{"compound": "RbScGeS4", "space_group": "P21/m, monoclinic", "method": "r2SCAN+rVV10", "average electron effective mass [m_0]": 1.10}
{"compound": "KInTi2O6", "space_group": "C2/c, monoclinic", "method": "r²SCAN", "average electron effective mass [m_0]": 4.00}